DFT results

| crystal | symmetry | theory | result |
|---|---|---|---|
| Ca<sub>2</sub>Co | C2/m | r2SCAN+rVV10 | largest spin magnetic moment in an atom-centered sphere 1.72 Bohr magnetons |
| MnFeAl<sub>2</sub> | P4/mmm | r²SCAN | ΔH<sub>f</sub> -0.30 eV/atom |
| La<sub>2</sub>AgGaSe<sub>5</sub> | Cmc2<sub>1</sub> | r2SCAN+rVV10 | average Bader volume of Ag 19.4 Å^3; average Bader volume of La 21.6 Å^3; average Bader volume of Ga 13.9 Å^3; average Bader volume of Se 29.2 Å^3 |
| Yb(OH)<sub>2</sub>Cl | Pnma | r2SCAN+rVV10 | theoretical band gap E<sub>g</sub> 0.69 eV |
| Cs<sub>2</sub>Li<sub>4</sub>BiAs | Pmm2 | r2SCAN+rVV10 | conduction-band effective mass 0.24 mₑ |
| C<sub>12</sub>H<sub>13</sub>Br<sub>2</sub>N<sub>3</sub>Pd | P-1 | r2SCAN+rVV10 | average Bader volume of N 11.0 Å^3; average Bader volume of H 6.2 Å^3; average Bader volume of Pd 19.6 Å^3; average Bader volume of C 10.4 Å^3; average Bader volume of Br 36.3 Å^3 |
| Li<sub>3</sub>GaSiO<sub>5</sub> | Pna2<sub>1</sub> | r2SCAN shifted to the HSE06 gap | static refractive index n(0) 1.63; electronic part of the relative permittivity (ε<sub>el</sub>) 2.66; 589 nm refractive index 1.65; birefringence in the long-wavelength limit 0.008; refractive-index anisotropy at 589 nm 0.008; Abbe number 62 |
| Cd4ZnSe5 | R3m | r2SCAN+rVV10 | shear modulus μ 15.9 GPa; Young's modulus of elasticity 43.7 GPa; Poisson ratio (ν) 0.37; theoretical density 5.56 g cm⁻³; K 55.7 GPa; universal anisotropy 1.2 |
| YRhGa6 | P4/mmm | r²SCAN | N(E<sub>F</sub>) 0.28 per eV per atom |
| Y<sub>8</sub>PTe<sub>4</sub>Se<sub>3</sub> | R-3m | r2SCAN+rVV10 | abs. cross section per particle volume (small sphere in water, 400–700 nm) 26 μm²/μm³; abs. cross section per particle volume (small sphere in water, 700–1350 nm) 10 μm²/μm³ |
| C<sub>14</sub>H<sub>20</sub>O<sub>3</sub> | P-1 | r2SCAN with spin–orbit coupling | r2SCAN E<sub>g</sub> w/ SOC 4.66 eV |
| Mg<sub>2</sub>Co<sub>5</sub>GaSi<sub>2</sub> | P4/mbm | r²SCAN | Co–Si nearest-neighbor distance 2.23 Å; Co–Ga nearest-neighbor distance 2.47 Å; Mg–Si nearest-neighbor distance 2.60 Å |